First-principles data

KY2MnO5 (Immm); r2SCAN+U; density ρ: 4.82 g cm⁻³
LuSF (P3̄m1, No. 164); r2SCAN; density ρ: 6.83 g cm⁻³; formation energy ΔE_cp relative to the most competing phases: 15 meV per atom; E_coh: 5.95 eV per atom [measured: LuSF (hexagonal β, P63/mmc): density = 6.73 g/cm³ (X-ray density)]
LaCoAl₄ (Pmma, No. 51); r2SCAN; density ρ: 4.68 g cm⁻³; formation energy ΔE_cp relative to the most competing phases: -3 meV per atom; E_coh: 4.34 eV per atom; electronic density of states at the Fermi level N(E_F): 0.20 per eV per atom [measured: density = 4.61 g/cm³ (orthorhombic)]
AcPaO4 (R-3m); r2SCAN+rVV10; density ρ: 9.78 g cm⁻³; formation energy ΔE_cp relative to the most competing phases: -126 meV per atom; E_coh: 7.68 eV per atom
CsLaTe₂ (R3̄m, No. 166); r2SCAN+rVV10; density ρ: 5.10 g cm⁻³; formation energy ΔE_cp relative to the most competing phases: -110 meV per atom; E_coh: 4.26 eV per atom
Sr₃LaRhO₆ (R3̄c, No. 167); r2SCAN; density ρ: 6.11 g cm⁻³; formation energy ΔE_cp relative to the most competing phases: -12 meV per atom; E_coh: 5.62 eV per atom
Ba₃MgAl₈ (R3̄m, No. 166); r2SCAN; density ρ: 3.68 g cm⁻³; formation energy ΔE_cp relative to the most competing phases: 61 meV per atom; E_coh: 3.25 eV per atom; electronic density of states at the Fermi level N(E_F): 0.35 per eV per atom
MgBeSi (P4/nmm, No. 129); r2SCAN; density ρ: 2.28 g cm⁻³; E_coh: 3.39 eV per atom; electronic density of states at the Fermi level N(E_F): 0.182 per eV per atom
Rh₃In₅Sn₂ (Fmmm, No. 69); r2SCAN; density ρ: 8.95 g cm⁻³; formation energy ΔE_cp relative to the most competing phases: 2 meV per atom; E_coh: 3.92 eV per atom; electronic density of states at the Fermi level N(E_F): 0.42 per eV per atom
CaNd₈S₉F₈ (I4/mmm, No. 139); r2SCAN; density ρ: 5.63 g cm⁻³; formation energy ΔE_cp relative to the most competing phases: 24 meV per atom
Ba₂CeO₄ (Pbam, No. 55); r2SCAN; density ρ: 6.12 g cm⁻³; formation energy ΔE_cp relative to the most competing phases: -11 meV per atom; E_coh: 6.02 eV per atom
LiMg2MnH6 (Fm-3m); r2SCAN; density ρ: 2.65 g cm⁻³; formation energy ΔE_cp relative to the most competing phases: 44 meV per atom; E_coh: 2.48 eV per atom
Ca₃NiCu₂ (C2/c, No. 15); r2SCAN; density ρ: 3.71 g cm⁻³; formation energy ΔE_cp relative to the most competing phases: 15 meV per atom; E_coh: 3.21 eV per atom; electronic density of states at the Fermi level N(E_F): 0.40 per eV per atom
K₂PdTe₂ (Immm, No. 71); r2SCAN+rVV10; density ρ: 4.58 g cm⁻³; formation energy ΔE_cp relative to the most competing phases: -36 meV per atom; E_coh: 3.19 eV per atom
GaAlO3 (Pna21); r2SCAN; density ρ: 5.04 g cm⁻³; formation energy ΔE_cp relative to the most competing phases: 20 meV per atom; E_coh: 5.67 eV per atom
LiBa₃P (P6̄m2, No. 187); r2SCAN; density ρ: 3.49 g cm⁻³; E_coh: 2.81 eV per atom
WZ indium monophosphide; r2SCAN; density ρ: 4.70 g cm⁻³; formation energy ΔE_cp relative to the most competing phases: -277 meV per atom; E_coh: 3.27 eV per atom [measured: InP (F-43m): cohesive energy = 630 kJ/mol (heats of formation); InP (zincblende, F-43m): density = 4.789 g/cm³]
Sr5ZrTi4O15 (R-3m); r2SCAN+rVV10; density ρ: 5.20 g cm⁻³; formation energy ΔE_cp relative to the most competing phases: 16 meV per atom; E_coh: 6.66 eV per atom
ordered Rb₀.₅Na₀.₅BaF₃ (P2₁/c, No. 14); r2SCAN; density ρ: 4.27 g cm⁻³; E_coh: 4.68 eV per atom
KZnP (P6̄m2, No. 187); r2SCAN; density ρ: 3.09 g cm⁻³; formation energy ΔE_cp relative to the most competing phases: 7 meV per atom; E_coh: 2.49 eV per atom
InAlO₃ (P6₃/mmc, No. 194); r2SCAN; density ρ: 5.80 g cm⁻³; formation energy ΔE_cp relative to the most competing phases: 32 meV per atom; E_coh: 5.45 eV per atom
ZrF₄ (zirconium(IV) fluoride) (P2₁/c, No. 14); r2SCAN; density ρ: 4.62 g cm⁻³; formation energy ΔE_cp relative to the most competing phases: -1166 meV per atom; E_coh: 5.89 eV per atom [measured: ZrF4 (C2/c): density = 4.6 g/cm³ (289 K), cohesive energy = 5.85 eV per atom (heats of formation)]
tetragonal thallium(I) pertechnetate; r2SCAN+rVV10; density ρ: 5.90 g cm⁻³; formation energy ΔE_cp relative to the most competing phases: -125 meV per atom; E_coh: 4.87 eV per atom
NbRuAs (Pnma, No. 62); PBEsol; density ρ: 9.89 g cm⁻³; electronic density of states at the Fermi level N(E_F): 0.30 per eV per atom